According to PBEsol, trigonal LiAg2H6 (P321) (-1.5% (10-10) biaxial strain) has a DOS within ~0.2 eV of E_F of 0.112 states/eV per atom, a strain energy E_s of 1.307 meV per atom and an average in-plane stress (σ_xx + σ_yy)/2 (tensile > 0) of -1.294 GPa.